| Formula | Space group | Functional | Mean atomic volume [Å3/atom] |
|---|---|---|---|
| Ta₃TeS | Cmcm | HSE06+D3(BJ) | 19.0 |
| ordered In₀.₇₅Ga₀.₂₅Sb₀.₂₅As₀.₇₅ | P3m1 | MS-B86bl | 29.2 |
| Ga₂Cr₅Ti | P4̄m2 | HSE | 12.3 |
| LaHBr₂ | P6₃/mmc | r2SCAN+D3(BJ) | 25.5 |